tetragonal SnZrO$_{3}$ (P4mm), +1% uniaxial strain along [110] / MACE-MPA-0+D3(BJ) (machine-learned potential) / volume 15.0 Å³/atom
orthorhombic La$_{3}$LuCo$_{4}$Sn$_{2}$ (Amm2), at 1.5 GPa / PET-OMat-S (machine-learned potential) / volume 21.1 Å³/atom
monoclinic PtC$_{2}$O$_{4}$ (P2$_{1}$/c) / r2SCAN+rVV10 / volume 12.2 Å³/atom
monoclinic Al$_{2}$Ga$_{3}$N$_{3}$As$_{2}$ (C2), +3% biaxial strain in the (001) plane / DFT (PBEsol) / volume 15.1 Å³/atom